First-principles data

r2SCAN+rVV10 run on NaSrBiSe3 (P21/m) finished: energy above hull = 27 meV/atom, cohesive energy = 3.63 eV/atom, density = 5.51 g/cm³, formation energy with spin-orbit coupling = -1.292 eV/atom
r2SCAN+rVV10 run on magnesium indium sulfide (I4̄2m, tetragonal) finished: bulk over shear modulus = 2.11, longitudinal sound speed = 4.07 km/s, transverse sound speed = 2.19 km/s, mean sound speed = 2.45 km/s, Debye temperature = 250 K, minimum lattice thermal conductivity = 0.55 W/(m K)
r2SCAN+rVV10 run on BiSbOSe2 (P4/nmm) finished: electrons per atom (filled shells, Bi 6s) = 1.8, band centre from the valence band top (filled shells, Bi 6s) = -10.22 eV, electrons per atom (filled shells, Bi 6p) = 1.5, band centre from the valence band top (filled shells, Bi 6p) = -4.87 eV, electrons per atom (filled shells, Sb 5s) = 1.8, band centre from the valence band top (filled shells, Sb 5s) = -9.23 eV
r2SCAN+rVV10 shifted to the HSE06 gap run on C₈H₁₇NO₂ (P2₁, monoclinic) finished: onset of direct absorption at 1 per μm = 6.85 eV, calculated onset above band gap = 0.13 eV, onset of direct absorption at 10 per μm = 7.64 eV, direct absorption at 589 nm = 0.00 per μm, efficiency of an ideal solar cell 0.5 μm thick by direct absorption = 0.0 %
r²SCAN run on MgSbF6 (R-3) finished: largest spin moment within a sphere = 0.17 μB
r²SCAN run on Pb2(CO3)(S2O3) (Pnma) finished: electron mass (along b) = 0.43 m_e, electron mass (along c) = 0.79 m_e, electron mass (along a) = 15 m_e
HSE06 run on Cs2Co2Mo3O12 (P212121) finished: calculated band gap = 3.98 eV
r²SCAN run on Y₃Zr₃IrTe₂ (P6̄2m, hexagonal) finished: elastic constant (C11) = 141 GPa, elastic constant (C12) = 59.3 GPa, elastic constant (C13) = 59.5 GPa, elastic constant (C33) = 116 GPa, elastic constant (C44) = 67.0 GPa
r²SCAN run on CaLaNi (Cmcm, orthorhombic) finished: plasma frequency = 3.34 eV, rms Fermi velocity = 3.80 ×10⁵ m/s, resistivity times mean free path = 17.8 ×10⁻¹⁶ Ω m², lowest plasma frequency = 2.67 eV, highest plasma frequency = 4.06 eV, resistivity times mean free path along best axis = 12.7 ×10⁻¹⁶ Ω m²
r²SCAN run on CuIrS₂ (P2/m, monoclinic) finished: electron density of states mass = 0.65 m_e, effective density of conduction states at 300 K = 1.3e+19 per cm³, distance to the next conduction band = 0.55 eV, hole mass = 1.4 m_e, hole density of states mass = 3.8 m_e, effective density of valence states at 300 K = 1.9e+20 per cm³
r2SCAN+rVV10 run on NaInGeS₃ (P2₁/m, monoclinic) finished: calculated least direct gap = 1.47 eV
r2SCAN+U run on Y2NiMnO6 (P21/c) finished: mean electron mass = 2.40 m_e
r²SCAN run on La₈Co₄Au (C2/m, monoclinic) finished: electrons per atom (filled shells, La 5d) = 2.3, band centre from the Fermi level (filled shells, La 5d) = -1.54 eV, electrons per atom (filled shells, La 4f) = 0.2, band centre from the Fermi level (filled shells, La 4f) = -1.50 eV, electrons per atom (filled shells, Co 3d) = 7.9, band centre from the Fermi level (filled shells, Co 3d) = -1.65 eV
r²SCAN run on Zr4In2CN (P-3m1) finished: states at the Fermi level per eV per atom of its element (Zr 4d) = 0.55, states at the Fermi level per eV per atom of its element (In 5s) = 0.017, states at the Fermi level per eV per atom of its element (In 5p) = 0.15, states at the Fermi level per eV per atom of its element (C 2p) = 0.031, states at the Fermi level per eV per atom of its element (N 2p) = 0.030
r2SCAN shifted to the HSE06 gap run on Li₃Mg₅GeSb₃ (R3m, rhombohedral) finished: refractive index at long wavelengths = 3.08, electronic permittivity = 9.49, refractive index at 589 nm = 3.79, birefringence at long wavelengths = 0.061, birefringence at 589 nm = 0.242, onset of direct absorption at 1 per μm = 1.74 eV
r²SCAN run on Ca2ScPd3 (P4/mmm) (remark: metallic, and in good metals electrons carry most of the heat) finished: bulk over shear modulus = 2.59, longitudinal sound speed = 4.25 km/s, transverse sound speed = 2.14 km/s, mean sound speed = 2.40 km/s, Debye temperature = 262 K, minimum lattice thermal conductivity = 0.64 W/(m K)